Computed values

Calculations on a (001) film of Hf2Sn (about 14 Å thick, with Nb for the outermost Hf) with TM yield a DOS near E<sub>F</sub> (about ±0.2 eV) of 1.202 states/eV per atom.

With r²SCAN, we obtain for the (010) surface of Si<sub>2</sub>CGe (Cm) (5.0 Å thick film) a DOS near E<sub>F</sub> (about ±0.2 eV) of 0.497 states/eV per atom.

With HLE17, we obtain for the (100) surface of YScTe (P4/nmm) (6.3 Å film) a DOS near E<sub>F</sub> (about ±0.2 eV) of 1.351 states/eV per atom.

Calculations on a (100) film of TiPt<sub>5</sub> intermetallic (~10 Å thick) with HSE yield a DOS near E<sub>F</sub> (about ±0.2 eV) of 0.534 states/eV per atom.

Calculations on HfTi2C2 (R-3m) with r2SCAN+SOC yield a DOS near E<sub>F</sub> (about ±0.2 eV) of 0.565 states/eV per atom.

With DFT-LDA, we obtain for the (100) surface of YAu<sub>4</sub> intermetallic (C2/m) (10.0 Å thick film) a DOS near E<sub>F</sub> (about ±0.2 eV) of 0.385 states/eV per atom.

With DFT-LDA, we obtain for the (001) surface of RhCo intermetallic (P2/m) (12.6 Å thick film) a DOS near E<sub>F</sub> (about ±0.2 eV) of 1.661 states/eV per atom, a spin polarisation in the vicinity of the Fermi level of -13.94 % and a largest local magnetic moment (spin contribution) of 1.699 Bohr magnetons.

Calculations on the (001) surface of V<sub>2</sub>Al<sub>3</sub> intermetallic (P4<sub>1</sub>32) (11.6 Å thick film) with HSEsol yield a DOS near E<sub>F</sub> (about ±0.2 eV) of 0.411 states/eV per atom.

With r²SCAN, we obtain for MoFe<sub>2</sub>Al intermetallic (Fm-3m) (remark: not the ground state) a DOS near E<sub>F</sub> (about ±0.2 eV) of 0.801 states/eV per atom, a mean Fermi velocity ⟨v<sub>F</sub>⟩ of 1.922 10⁵ m/s, a spin polarisation in the vicinity of the Fermi level of 90.67 % and a largest local magnetic moment (spin contribution) of 0.610 Bohr magnetons.

With DFT-LDA, we obtain for Ta<sub>4</sub>Nb intermetallic (I4/m) a DOS near E<sub>F</sub> (about ±0.2 eV) of 1.402 states/eV per atom.

Calculations on the (101) surface of Fe<sub>4</sub>Pt<sub>5</sub>Ni<sub>4</sub> intermetallic (I4/m) (6.9 Å thick film) with GGA-PBEsol yield a DOS near E<sub>F</sub> (about ±0.2 eV) of 1.085 states/eV per atom, a spin polarisation in the vicinity of the Fermi level of -62.33 % and a largest local magnetic moment (spin contribution) of 3.099 Bohr magnetons.

Calculations on the (001) surface of SrLaAu<sub>3</sub> intermetallic (Cmcm) (4.6 Å thick film) with GGA-PBEsol yield a DOS near E<sub>F</sub> (about ±0.2 eV) of 0.679 states/eV per atom.

With HISS, we obtain for the (100) surface of Mg<sub>2</sub>Pd<sub>5</sub>Al intermetallic (Pbam) (10.8 Å thick film) a DOS near E<sub>F</sub> (about ±0.2 eV) of 0.207 states/eV per atom.

Calculations on CoAl<sub>5</sub> intermetallic (P-3m1) with DFT-LDA yield a DOS near E<sub>F</sub> (about ±0.2 eV) of 0.481 states/eV per atom, a spin polarisation in the vicinity of the Fermi level of -12.44 % and a largest local magnetic moment (spin contribution) of 0.466 Bohr magnetons.

Calculations on the (101) surface of Nb4VGa3 (I4/mcm) (11.1 Å film) with HSE yield a DOS near E<sub>F</sub> (about ±0.2 eV) of 0.619 states/eV per atom.

Calculations on Nb<sub>2</sub>WMo<sub>6</sub> intermetallic (C2/m) with r²SCAN yield a DOS near E<sub>F</sub> (about ±0.2 eV) of 0.489 states/eV per atom.

With r²SCAN, we obtain for the (101) surface of Ti<sub>5</sub>GaSb<sub>2</sub> (titanium gallium antimonide) (I4/mcm) (11.5 Å thick film) a DOS near E<sub>F</sub> (about ±0.2 eV) of 0.954 states/eV per atom.

With vdW-DF-cx, we obtain for the (010) surface of Sc<sub>6</sub>Te<sub>2</sub>Se (C2/m) (5.7 Å thick film) a DOS near E<sub>F</sub> (about ±0.2 eV) of 1.171 states/eV per atom.

With N12, we obtain for the (001) surface of Mg<sub>2</sub>PdSn<sub>2</sub> intermetallic (I4<sub>1</sub>/amd) (4.9 Å thick film) (remark: doubtful) a DOS near E<sub>F</sub> (about ±0.2 eV) of 0.572 states/eV per atom.

With HSE03, we obtain for the (010) surface of V<sub>4</sub>W<sub>5</sub> intermetallic (C2/m) (4.3 Å thick film) a DOS near E<sub>F</sub> (about ±0.2 eV) of 1.083 states/eV per atom.

With HSE, we obtain for Hf3Ti2N5 (I4/mmm) a DOS near E<sub>F</sub> (about ±0.2 eV) of 0.330 states/eV per atom.

Calculations on PtNi<sub>2</sub>Si<sub>4</sub> (platinum nickel silicide) (R-3m) with GGA-PBEsol yield a DOS near E<sub>F</sub> (about ±0.2 eV) of 0.272 states/eV per atom, a G<sub>H</sub> of 69.24 GPa, an aggregate Young's modulus Y (VRH) of 184.1 GPa, an elastic stiffness c11 of 255.1 GPa, an elastic stiffness c12 of 176.3 GPa and an elastic stiffness c13 of 93.09 GPa.

With r2SCAN+SOC, we obtain for Pt<sub>2</sub>CuZn intermetallic (I4/mmm) a DOS near E<sub>F</sub> (about ±0.2 eV) of 0.360 states/eV per atom and a mean Fermi velocity ⟨v<sub>F</sub>⟩ of 7.453 10⁵ m/s.

Calculations on a (110) film of ScPtSn intermetallic (~9 Å thick) with GGA-PBEsol yield a DOS near E<sub>F</sub> (about ±0.2 eV) of 0.756 states/eV per atom.

Calculations on the (100) surface of Cu<sub>8</sub>Si (copper silicide) (I4/mmm) (15.0 Å thick film) with HSE yield a DOS near E<sub>F</sub> (about ±0.2 eV) of 0.230 states/eV per atom.

With MS-B86bl, we obtain for HfTiNbSi<sub>6</sub> (hafnium titanium niobium silicide) (Imm2) a DOS near E<sub>F</sub> (about ±0.2 eV) of 0.540 states/eV per atom.

Calculations on the (11-20) surface of TiS (titanium sulfide) (P6<sub>3</sub>/mmc) (8.0 Å thick film) with r²SCAN yield a DOS near E<sub>F</sub> (about ±0.2 eV) of 0.767 states/eV per atom.

With optPBE-vdW, we obtain for a (110) film of BaCd intermetallic (~9 Å thick) a DOS near E<sub>F</sub> (about ±0.2 eV) of 0.993 states/eV per atom.

With mBEEF, we obtain for the (010) surface of MgRh<sub>2</sub>Zn<sub>3</sub> intermetallic (P2<sub>1</sub>/m) (8.1 Å thick film) a DOS near E<sub>F</sub> (about ±0.2 eV) of 0.457 states/eV per atom.

Calculations on the (100) surface of Hf<sub>2</sub>AgZn<sub>2</sub> intermetallic (P4/mbm) (10.0 Å thick film) with r2SCAN+rVV10 yield a DOS near E<sub>F</sub> (about ±0.2 eV) of 0.741 states/eV per atom.

Calculations on the (0001) surface of HfSi<sub>2</sub> (hafnium silicide) (P6<sub>2</sub>22) (11.3 Å thick film) with r2SCAN+D3(BJ)-ATM (remark: doubtful) yield a DOS near E<sub>F</sub> (about ±0.2 eV) of 0.362 states/eV per atom.

Calculations on WSb<sub>2</sub>S (C2/m) with N12 yield a DOS near E<sub>F</sub> (about ±0.2 eV) of 0.168 states/eV per atom.